DFT results

At the GFN1-xTB (tight binding) level, Zr$_3$S$_4$ in Cmmm, orthorhombic shows an average DOS within approximately ±0.2 eV of the Fermi level of 3.555 states/eV per atom.

At the PW91 level, face-centered cubic gold (at 6 GPa) shows an average DOS within approximately ±0.2 eV of the Fermi level of 0.285 states/eV per atom and a ⟨v$_F$⟩ of 13.46 10⁵ m/s.

At the GGA-PBE level, Ca₂HfRuO₆ in No. 12 shows an average DOS within approximately ±0.2 eV of the Fermi level of 0.324 states/eV per atom, a degree of spin polarisation around E$_F$ of -99.91 % and a highest spin moment of any atom of 1.091 Bohr magnetons.

According to GGA-PBE, Ni$_2$ZnC in Fm$\bar{3}$m, cubic has an average DOS within approximately ±0.2 eV of the Fermi level of 0.770 states/eV per atom and a ⟨v$_F$⟩ of 3.089 10⁵ m/s.

According to GGA-PBEsol, molybdenum monoboride in Cmcm, orthorhombic (on the lattice of NiB) has an average DOS within approximately ±0.2 eV of the Fermi level of 0.329 states/eV per atom and a ⟨v$_F$⟩ of 7.538 10⁵ m/s.

At the RPBE level, platinum diarsenide in Pnnm, orthorhombic shows an average DOS within approximately ±0.2 eV of the Fermi level of 0.152 states/eV per atom.

At the LDA level, Hf$_2$RhGa in Pmmm, orthorhombic (on the lattice of Ti2RhGa) shows an average DOS within approximately ±0.2 eV of the Fermi level of 0.693 states/eV per atom and a ⟨v$_F$⟩ of 4.454 10⁵ m/s.

At the LDA level, CaGe2 in P6/mmm shows an average DOS within approximately ±0.2 eV of the Fermi level of 0.381 states/eV per atom and a ⟨v$_F$⟩ of 7.827 10⁵ m/s.

At the GGA-PBE level, fluorite-type AuGa$_2$ (on the lattice of AuAl2) shows an average DOS within approximately ±0.2 eV of the Fermi level of 0.297 states/eV per atom and a ⟨v$_F$⟩ of 11.40 10⁵ m/s.

According to PBE+D3(BJ), ordered Sn$_{0.5}$Ge$_{0.5}$Se$_2$ in P$\bar{3}$m1, trigonal has an average DOS within approximately ±0.2 eV of the Fermi level of 0.182 states/eV per atom, a Hill-averaged shear modulus G$_H$ of 18.56 GPa, a Young's modulus E in the Hill approximation of 47.82 GPa, a c$_{11}$ of 105.9 GPa, a c$_{12}$ of 35.45 GPa and a c$_{13}$ of 23.12 GPa.

According to GGA-PBEsol, ordered Sn$_{0.5}$Ge$_{0.1}$Si$_{0.4}$ in R3m, rhombohedral (+2% biaxial strain in the (11-20) plane) has an average DOS within approximately ±0.2 eV of the Fermi level of 0.200 states/eV per atom, an elastic strain energy of 5.975 meV/atom and a mean in-plane normal stress in the tension-positive convention of 1.819 GPa.

According to WC, an atomically thin sheet of Zr$_2$Pt$_2$S$_4$Te$_3$Se (remark: doubtful) has an average DOS within approximately ±0.2 eV of the Fermi level of 0.305 states/eV per atom.